Computed values

derived from AMSET without the carriers' screening of phonons (r2SCAN's bands fitted to HSE06's, with spin-orbit coupling), and from the phonons' Boltzmann equation (r2SCAN+rVV10) gives Ga2Te3 (Cc) (temperature: 300) a figure of merit zT at 600 K and optimal hole doping, with κ_l scaled from its 300 K value of 0.25.

derived from AMSET without the carriers' screening of phonons (r2SCAN's bands fitted to HSE06's, with spin-orbit coupling), and from the phonons' Boltzmann equation (r2SCAN) predicts that Cu3TaTe4 (P-43m) (temperature: 300) has a figure of merit zT at 600 K and optimal hole doping, with κ_l scaled from its 300 K value of 0.75.

derived from AMSET without the carriers' screening of phonons (r2SCAN's bands fitted to HSE06's, with spin-orbit coupling), and from the phonons' Boltzmann equation (r2SCAN+rVV10) predicts that stibnite (Sb2S3) has a figure of merit zT at 600 K and optimal hole doping, with κ_l scaled from its 300 K value of 0.26.

derived from AMSET without the carriers' screening of phonons (r2SCAN's bands fitted to HSE06's, with spin-orbit coupling), and from the phonons' Boltzmann equation (r2SCAN+U) gives AgCu3O2 (R-3m) (temperature: 300) a figure of merit zT at 600 K and optimal hole doping, with κ_l scaled from its 300 K value of 0.39.

derived from AMSET without the carriers' screening of phonons (r2SCAN's bands fitted to HSE06's, with spin-orbit coupling), and from the phonons' Boltzmann equation (r2SCAN+rVV10) gives CaSn4Te5 (I4/m) (temperature: 300) a figure of merit zT at 600 K and optimal hole doping, with κ_l scaled from its 300 K value of 1.91.

derived from AMSET without the carriers' screening of phonons (r2SCAN's bands fitted to HSE06's, with spin-orbit coupling), and from the phonons' Boltzmann equation (r2SCAN) predicts that stannite-type CuZn2GaSe4 has a figure of merit zT at 600 K and optimal hole doping, with κ_l scaled from its 300 K value of 0.18.

derived from AMSET without the carriers' screening of phonons (r2SCAN's bands fitted to HSE06's, with spin-orbit coupling), and from the phonons' Boltzmann equation (r2SCAN) predicts that CsNbMoTe4 (Pbcm) (temperature: 300) has a figure of merit zT at 600 K and optimal hole doping, with κ_l scaled from its 300 K value of 0.33.